PBE gives SnGe$_{2}$(11$\bar{2}$0) (space group P3m1) (H-terminated 6.4 Å slab) an ionization energy of 4.67 eV. LDA predicts that the (10-11) surface of Ta2VN3 (space group P-62m) (4.8 Å film) has an ionization energy of 4.33 eV. HSE06 predicts that ScYN$_{2}$(100) (space group P4/nmm) (film 6.7 angstroms in thickness) has an ionization energy of 3.68 eV. PBE+D3(BJ) gives a 2D sheet of Ga$_{8}$Se$_{7}$S (space group Cm) (1L) (remark: doubtful) an ionization energy of 5.92 eV. revTPSS predicts that Cd$_{2}$SeS(100) (space group Pmn2$_{1}$) (film 4.3 angstroms in thickness) has an ionization energy of 5.89 eV. LDA gives zircon-type hafnium orthosilicate(110) (film 9.3 angstroms in thickness) an ionization energy of 8.13 eV. HSE06 predicts that SnZnAg$_{2}$O$_{4}$(010) (space group C2/m) (film 8.0 angstroms in thickness) (remark: doubtful: the step to a band edge, which was taken from another method's bands, may not hold here) has an ionization energy of 5.95 eV. PBEsol predicts that a neutral S-on-Sn antisite in a sheet of SnS2 (36-atom cell) has an ionization energy of 6.70 eV. LDA gives CdMgF$_{4}$(100) (space group Cmmm) (film 13.9 angstroms in thickness) an ionization energy of 8.45 eV. PBE0@PBE gives thortveitite-type indium pyrosilicate(110) (film 15.6 angstroms in thickness) an ionization energy of 9.06 eV. LDA gives the (11-20) surface of GeSi3 (space group R3m) (5.8 Å film, hydrogen-capped) an ionization energy of 4.89 eV. r2SCAN+D3(BJ) predicts that a 2D sheet of BiSbSe$_{3}$ (space group R3m) (1L) (remark: doubtful) has an ionization energy of 5.82 eV. PBE predicts that hexagonal cadmium(II) telluride(10$\bar{1}$0) (film 8.1 angstroms in thickness) has an ionization energy of 5.33 eV. When CdTe (F-43m) is measured, the ionisation energy is 5.78 eV. PBEsol gives the (100) surface plane of lanthanum silver oxysulfide (LaAgOS) (space group P4/nmm) (film 8.1 angstroms in thickness) an ionization energy of 4.05 eV. HSE06@PBE predicts that tetragonal gamma-lithium metaaluminate(001) (film 7.9 angstroms in thickness) has an ionization energy of 7.63 eV. r2SCAN+rVV10 gives a 2D sheet of In$_{2}$TeSe (space group Cm) (layer count 2) (remark: doubtful) an ionization energy of 5.64 eV.